Calculated properties

crystal  symmetry  system  method  remark  result
CoRhAl6  P-6m2  Sn substituting for Al (next to 3 Rh), 1 in 24  PBE  -  electronic DOS in a window of about ±0.4 eV centered on the Fermi energy 0.275 states/eV per atom
V2Mo8Ge3Si3  C2  -  r2SCAN  -  electronic DOS in a window of about ±0.4 eV centered on the Fermi energy 0.593 states/eV per atom
InSe2Ta  #187  -  r2SCAN+rVV10  -  electronic DOS in a window of about ±0.4 eV centered on the Fermi energy 0.388 states/eV per atom
BaPt5  #191  Ag replacing Pt (6-fold site), 10% Ag  PBE  doubtful: the average over energy may be far from the value at the Fermi level itself, and can even change the other way  electronic DOS in a window of about ±0.4 eV centered on the Fermi energy 0.705 states/eV per atom
Fe3Pt4Ni5  P2/m  neutral Fe-on-Ni antisite (next to 4 Fe, 6 Ni and 2 Pt), 24-atom cell  PBEsol  -  electronic DOS in a window of about ±0.4 eV centered on the Fermi energy 0.903 states/eV per atom; DOS spin polarization near EF -44.62 %; total magnetic moment per cell 29.76 Bohr magnetons; largest on-site spin moment 3.027 Bohr magnetons
CN2ScZr2  #156  neutral missing C atom, 24-atom cell  PBEsol  -  electronic DOS in a window of about ±0.4 eV centered on the Fermi energy 0.248 states/eV per atom
C2GeSn3  #186  -  r2SCAN+rVV10  -  electronic DOS in a window of about ±0.4 eV centered on the Fermi energy 0.191 states/eV per atom
AlGa3  #221  -  PBE  -  electronic DOS in a window of about ±0.4 eV centered on the Fermi energy 0.409 states/eV per atom
Se4SnTa  #164  Sb replacing Ta, 1 in 4  LDA  -  electronic DOS in a window of about ±0.4 eV centered on the Fermi energy 0.232 states/eV per atom
MnP-type NiSi  Pnma  Ga substituting for Si, under -0.5% of biaxial strain in the (001) plane, 6.25% Ga  PBEsol  -  electronic DOS in a window of about ±0.4 eV centered on the Fermi energy 0.275 states/eV per atom
HfSi4Ta  #12  -  r2SCAN  -  electronic DOS in a window of about ±0.4 eV centered on the Fermi energy 0.362 states/eV per atom
AlCWZr  #187  -  r2SCAN  -  electronic DOS in a window of about ±0.4 eV centered on the Fermi energy 0.487 states/eV per atom
Al3Co6NiTaTi  #25  -  PBEsol  -  electronic DOS in a window of about ±0.4 eV centered on the Fermi energy 0.911 states/eV per atom; DOS spin polarization near EF -33.37 %; largest on-site spin moment 1.414 Bohr magnetons
Y2Ru3Ni  R-3m  neutral H interstitial, 24-atom cell  PBEsol  -  electronic DOS in a window of about ±0.4 eV centered on the Fermi energy 0.851 states/eV per atom
silver subfluoride (Ag2F)  -  H replacing F, 11.1% H  PBE  -  electronic DOS in a window of about ±0.4 eV centered on the Fermi energy 0.129 states/eV per atom
S4TiW  #8  -  optB88-vdW  -  electronic DOS in a window of about ±0.4 eV centered on the Fermi energy 0.303 states/eV per atom
Ge5Si6Sn  #156  Al replacing Si (site 3 of 6), 16.7% Al  LDA  -  electronic DOS in a window of about ±0.4 eV centered on the Fermi energy 0.148 states/eV per atom
Ag4In2SnSb  Pmm2  -  r2SCAN+rVV10  -  electronic DOS in a window of about ±0.4 eV centered on the Fermi energy 0.358 states/eV per atom
N2NbTa  #25  C replacing N (next to 2 Nb and 4 Ta), 6.25% C  PBE  doubtful  electronic DOS in a window of about ±0.4 eV centered on the Fermi energy 0.171 states/eV per atom
MoN3Nb2  #187  -  r2SCAN  -  electronic DOS in a window of about ±0.4 eV centered on the Fermi energy 0.303 states/eV per atom
NbS4V  #187  Ti replacing vanadium, 1 in 4  vdW-DF-C09  -  electronic DOS in a window of about ±0.4 eV centered on the Fermi energy 0.590 states/eV per atom; DOS spin polarization near EF 5.87 %; total magnetic moment per cell 2.976 Bohr magnetons; largest on-site spin moment 0.861 Bohr magnetons
wilkmanite (Ni3Se4)  #12  Br replacing Se (4-fold site), 1 in 16  PBEsol  -  electronic DOS in a window of about ±0.4 eV centered on the Fermi energy 0.621 states/eV per atom
half-Heusler BiLuPt  #216  -  PBEsol  -  electronic DOS in a window of about ±0.4 eV centered on the Fermi energy 0.092 states/eV per atom
CoFe4MnO8  #216  -  r2SCAN  -  electronic DOS in a window of about ±0.4 eV centered on the Fermi energy 0.978 states/eV per atom; DOS spin polarization near EF 10.78 %; largest on-site spin moment 4.170 Bohr magnetons